Within DFT (r2SCAN), CaRuO4 [Cmcm, No. 63] is found to have a volume of 12.8 Å³ per atom.
Within r2SCAN+rVV10, WCd7Zn8Sn16Sb32 [P-4] is found to have a formation energy per atom of -0.01 eV atom⁻¹.
Within DFT (r2SCAN), F_i in Hf3Ir [I-42m, No. 121] is found to have an interstitial fluorine binding energy of 3.51 eV, a relaxation volume of one F interstitial of 9.6 Å^3 and a ΔM_tot of the cell on adding one F atom of -1.59 μB.
Within DFT (r2SCAN), TmNb2B6 [P6/mmm, No. 191] is found to have a volume of 9.8 Å³ per atom.